bare amorphous Al2O3, reaction Al(acac)3* + 3 H* (on O) → Al vacancy holding 3 H + Al(acac)3(g) at a top Al atom (originally bonded to 3 O), 1.11 nm² cell by HSE06-D3(BJ)//r2SCAN+rVV10 (remark: not checked against measurements; crowded by its periodic images; one patch of a glass that a learned potential made) → ΔE_des of the etch product 2.65 eV
AlF3/α-AlF3(01-12) with one AlF3 unit added, reaction Al(hfac)3* → Al(hfac)3(g) at the added Al atom (originally bonded to 5 F), surface unit cell of 1.92 nm² by r2SCAN+rVV10 (remark: not checked against measurements; a state may be metastable) → ΔE_des of the etch product 3.60 eV